## H-terminated 4H-SiC(000-1), one H per top C atom, etch step (*Si)3CH + O(g) → (*Si)3C• + OH(g) (O• taking H), 0.98 nm² cell
HSE06-D3(BJ)//r2SCAN+rVV10 results
remark: this method missed its lab check on barriers; its electronic state is in doubt; on the hexagonally stacked one of this polytype's two terraces; semilocal DFT tends to lower or remove radicals' barriers
reverse barrier (from the adsorbed products): 0.35 eV
overall barrier (largest rise from any state to a later one, desorption included): 0.31 eV

## cubic Sc2O3 (Ia-3, No. 206), nitrogen on the oxygen site, net spin 1 μB at charge +2 and 0 μB at charge +1
r²SCAN results
mass-weighted displacement ΔQ between the charge states (+2/+1): 1.65 amu^½ Å
largest displacement of an atom between the charge states (+2/+1): 0.13 Å

## Mo2C (Pbcn), N trapped at a vacancy of Mo
PBEsol on rescaled r2SCAN geometries results
remark: not checked against measurements; the lowest interstitial has a host atom off its site, which may take a high barrier to reach; in the undisturbed crystal it would dissolve less, bind to vacancies more strongly and perhaps move faster
log10 of the vacancies per host atom needed to trap half of the N (100 °C): -13.8
log10 of the vacancies per host atom needed to trap half of the N (400 °C): -7.7
log10 of the vacancies per host atom needed to trap half of the N (800 °C): -4.8

## Mo_2 on clean InP(110), lowest form found, including any reaction with the surface
rev-vdW-DF2 results
remark: the same calculation in r2SCAN+rVV10 missed its lab check; an atom lies within the surface; the lowest form lies wholly beneath the top layer; it reacts with the surface, and a lower structure may well be missing
binding energy per atom against isolated adatoms (positive if bound): 0.44 eV
energy per atom relative to the bulk metal: 1.44 eV

## three-step thermal ALD of CoSi on Co/Si-terminated CoSi(100) (cobaltocene pulse, then SiCl4, then H2), doses: 10 Pa for 2 s then 100 Pa for 10 s then 100 Pa for 10 s, with 5 s purges
a mean-field microkinetic model on optB88-vdW//rev-vdW-DF2 (worse than guessing on published processes) results
remark: this model missed its lab check; growth from the precursor alone may be false; the model has no sink for the precursor's carbon, so any that stays limits growth; no growth of CoSi; that may be false, as this functional puts deposition too far uphill; not yet steady
net Co growth per cycle (200 °C): 0.00 atoms/nm²
net Si growth per cycle (200 °C): 0.00 atoms/nm²

## rutile MgF2, oxygen on the fluorine site, with the pure elements as reservoirs
HSE results
remark: not checked against measurements
formation energy with Fermi level at valence band top (charge +3): 1.96 eV

## Cd substituting for Al at the Σ9 (221)[1-10] symmetric tilt grain boundary in fcc Al, one Cd atom per 0.48 nm² of boundary, pulled along its normal at 0 K with the lateral lattice held, 80-site bicrystal 5.6 Å across at its narrowest with boundaries 14 Å apart, strain counted from the clean bicrystal's length, tension positive
r²SCAN results
normal stress (at 18% strain): 9.0 GPa
normal stress (at 19.5% strain): 9.5 GPa
normal stress (at 20.25% strain): 9.7 GPa

## vacancy on the P site near the interface of Al2O3 and In-terminated InP (001), 4.9 Å into the InP from interface 2, the lower cation-terminated (001) face of InP against Al2O3, at a site bonded to 4 In
HSE results
remark: one site in one model; a metastable level; this method missed its lab check
transition level above valence band of amorphous Al2O3 (+2/+1): 1.39 eV
transition level below conduction band of amorphous Al2O3 (+2/+1): 4.05 eV
transition level above valence band of InP (+1/0): 1.14 eV
transition level below conduction band of InP (+1/0): 0.18 eV
transition level above valence band of amorphous Al2O3 (+1/0): 2.40 eV
transition level below conduction band of amorphous Al2O3 (+1/0): 3.03 eV

## a single Ru adatom on Cu(111) with a quarter monolayer of Cl
GGA-PBEsol results
remark: not checked against measurements; the search for paths was incomplete; a lower route may have been missed; a lower site may have been missed; the adatom is metastable, as it's lower once it enters or rearranges the surface; the added element's arrangement is assumed
hopping diffusion barrier in the easiest direction: 0.426 eV

## amorphous gallium-zinc oxide (1:2 Ga:Zn), Zn atom (bonded to 4 O; 3.81 Å from the defect) at an O vacancy holding two H (charge 0; as two H on metals; the missing O was bonded to 2 Ga and 1 Zn; nearest metals Zn at 1.7 Å, Ga at 2.3 Å, Ga at 2.3 Å, Zn at 3.4 Å and Ga at 3.4 Å)
r²SCAN results
remark: such values missed their lab check; a learned potential made the glass
quadrupole coupling C_Q of ⁶⁷Zn: 19.3 MHz
field-gradient asymmetry η: 0.17

## diffusion of the pair of substitutional Mg and a vacancy on Al sites in bulk CsCl-type IrAl
GGA-PBEsol results
remark: not checked against measurements
migration barrier: 2.78 eV

## reaction Mo((CH3)3CN)2(CH3NCH2)(N(CH3)2)* → Mo((CH3)3CN)2(N(CH3)2)* + CH3NCH2* on Si-terminated Mo5Si3(110)
RPBE//rev-vdW-DF2 results
remark: this method puts whole depositions too far uphill
reaction energy (each species adsorbed separately): -1.84 eV

## the sublimation 1/2 Mg2(tBu)4(s) → MgC8H18(g), molecular crystal, space group P21/c, 4 formula units per primitive cell
r2SCAN+rVV10//rev-vdW-DF2 results
remark: the same calculation in rev-vdW-DF2 missed its lab check on differences between like compounds
static sublimation energy (no vibrations): 136.1 kJ/mol
sublimation enthalpy at 298 K (estimated as the static energy minus 2RT): 131.1 kJ/mol

## Co grown on Co(0001) by thermal ALD from Co(EtCp)2 and O2, doses: 10 Pa for 2 s then 100 Pa for 10 s, with 5 s purges
a mean-field microkinetic model on RPBE//rev-vdW-DF2 (worse than guessing on published processes) results
remark: this model missed its lab check; the growth of metal is probably false, as such processes give oxides; the model has no sink for the precursor's carbon, so any that stays limits growth; saturation is unsure, as dense layers rebuild the surface; no growth of Co, with solid Co3O4 favoured; that may be false, as this functional puts deposition too far uphill
net Co growth per cycle (100 °C): 0.00 atoms/nm²
net Co growth per cycle (200 °C): 0.00 atoms/nm²
net Co growth per cycle (300 °C): 0.00 atoms/nm²
net Co growth per cycle (400 °C): 0.00 atoms/nm²

## single Ta adatom on uncoated ZrN(100), unreacted with the surface
r2SCAN+rVV10 results
remark: this method missed its lab check
binding energy against the free atom (positive if bound): 4.81 eV

## GaN (P6_3mc, No. 186), Ni substituting for Ga at an a-type threading edge dislocation (TED), Burgers vector 1/3⟨11-20⟩, line along [0001], glide plane (1-100), core structure: 8 ring, one defect per 10.4 Å of line
r²SCAN results
remark: this method missed its lab check in Si; the clean core has a lower form, which was corrected for
binding energy to the dislocation (positive if they attract, Fermi level 0.5 eV above the valence band): 0.88 eV
binding energy to the dislocation (positive if they attract, Fermi level 2.03 eV above the valence band): 1.26 eV

## the gas-phase protolysis VOCl3 + CH3OH → VO(CH3O)Cl2 + HCl
r2SCAN-D4//ωB97X-D3(BJ) results
remark: the same calculation in ωB97M-V missed its lab check on transition metals' reaction enthalpies
reaction enthalpy at 298 K: -25.5 kJ/mol

## amorphous gallium-zinc oxide (2:1 Ga:Zn), Zn atom (with a share of the trapped electrons; neighbours O at 1.97, 2.09 and 2.22 Å; nearest metal Zn at 2.39 Å; 3.76 Å from the defect) at interstitial H (charge -1; as a hydroxyl; nearest metals Ga at 2.4 Å, Zn at 2.5 Å, Zn at 3.1 Å, Ga at 3.1 Å and Zn at 3.2 Å)
r²SCAN results
remark: not checked against measurements; a learned potential made the glass; it may ionize in a larger cell; metals trap two of the electrons; without the cell's charged background, about 0.2 eV higher per unit of positive charge; with the core hole its sign may differ
initial-state Zn 1s binding-energy shift (relative to its element's mean in the defect-free film): 0.41 eV
initial-state Zn 1s binding-energy shift (relative to the same atom without the defect): 0.14 eV

## chlorinated monoclinic HfO2(-111), with 2.3 terminal Cl and 6.9 bridging Cl per nm², recoil ejection of O from the surface, kick along the outward normal to the O atom, which has 4 O-Hf bonds to the surface and lies 3.14 Å below the highest atom, 1.31 nm² cell at 0 K, one trajectory after a recoil of 13.65 eV
r2SCAN molecular dynamics results
kinetic energy of the O along the normal (at 4.25 fs): 12.65 eV
kinetic energy of the O along the normal (at 8.78 fs): 10.42 eV
kinetic energy of the O along the normal (at 13.02 fs): 7.67 eV
kinetic energy of the O along the normal (at 19.13 fs): 5.09 eV
kinetic energy of the O along the normal (at 26.32 fs): 4.40 eV
kinetic energy of the O along the normal (at 32.56 fs): 3.84 eV

## bare amorphous InGaZnO4, one impact of a neutral 25 eV Cl atom, incident along the normal, on a line that passes 0.86 Å from O 2.0 Å below the top and 1.02 Å from Zn 2.0 Å below the top, slab at 0 K
PBEsol on r2SCAN geometries results
remark: not checked against measurements; one trajectory, not a mean; a learned potential made the glass
lasting energy change (of the relaxed slab holding the Cl and whatever left it, at rest, over the untouched slab and the free projectile): 1.73 eV

## C-type Y2O3, nitrogen on the oxygen site, net spin 2 μB at charge +3 and 1 μB at charge +2
HISS results
remark: it has rearranged away from the named sites; one charge is never the lowest (negative U); the host also self-traps holes; such barriers missed their lab check, and real ones can be far lower
classical capture barrier from the configuration-coordinate curves (hole capture at charge +2): 0.01 eV
Marcus capture barrier (hole capture at charge +2): 0.01 eV

## OH-terminated α-cristobalite SiO2(101) bearing 4.9 single Si–OH groups per square nanometer, C atom (in C8H17N2Ni; bonded to 2 N and C) of the adsorbed product of the step O-H* + Ni(iPr-amd)2 → O-Ni(iPr-amd)* + HiPr-amd (iPr-amd = N,N'-diisopropylacetamidinato), coverage 0.61 per nm²
r2SCAN on r2SCAN+rVV10 geometries results
remark: the product may have lower forms; less sure, as electrons probably drifted into a level that the hole pulls down
Bader charge of C (with the core hole, counting its charge): -0.21 e
adsorbate's gain of Bader electrons with the core hole (which overstates the charge transfer): 0.17

## bare zinc-blende ZnS(110), surface S atom (bonded to 3 Zn, and to Mo of the adsorbate; 0.2 Å below the adsorbate-free surface's top heavy atom) beside intact adsorbed MoO2Cl2, coverage 0.82 per nm²
r2SCAN+rVV10 results
shortest bond length S-Zn: 2.30 Å
longest bond length S-Zn: 2.36 Å
bond length S-Mo (to the adsorbate): 2.67 Å

## reaction H2* + Cl* → HCl* + H* on Al-terminated RuAl(100) precovered with 5.6 Cl per nm², 1.07 nm² cell
harmonic transition-state theory on RPBE//rev-vdW-DF2 results
remark: an adsorbed state may be short-lived; the search may have missed a lower arrangement of the layer
log10 of the backward rate constant in s⁻¹ (300 °C, per site at unit coverages): 8.0